Simulation summary

r2SCAN meta-GGA gives Ti3TaO2 (P-6m2) an average volume per atom of 12.3 A^3/atom.

r2SCAN+rVV10 gives Al2GaSe3 (P-31m, trigonal) an average volume per atom of 24.9 A^3/atom.

HSE06 hybrid DFT predicts that LiBe2BO4 (I-42m) has an average volume per atom of 6.9 A^3/atom.

r2SCAN+U gives Co5Ni10O16 (C2, monoclinic) an average volume per atom of 9.6 A^3/atom.

r2SCAN+rVV10 predicts that CaPb2MgTe2O12 (Cmm2) has an average volume per atom of 12.6 A^3/atom.

r2SCAN meta-GGA predicts that ZnV2TaC2 (P63/mmc, hexagonal) has an average volume per atom of 11.8 A^3/atom.

r2SCAN meta-GGA predicts that ThPt12 (I4/mmm) has an average volume per atom of 16.9 A^3/atom.

HSE06 hybrid DFT predicts that Mn2Cu10Sb4S13 (I-42m, tetragonal) has an average volume per atom of 20.0 A^3/atom.